Computed values

| crystal | system | functional | remark | I_IR per cell (in-plane, x + y) [km/mol] |
|---|---|---|---|---|
| SiO₂(101) (α-cristobalite, 4.9 single silanols/nm²) | band of the rock of CH3 bonded to Si (the highest in wavenumber of 3 such; 3 modes per cell) at the reacting site before the step O-SiMe3* + SiH2Cl2 → O-SiH2Cl* + SiMe3Cl (earlier: SiMe3(NMe2) binds at O-H and loses NMe2 as HNMe2), cell area 1.6 nm² | DFT (PBEsol) | not checked against measurements; rough, from few k-points | 380 |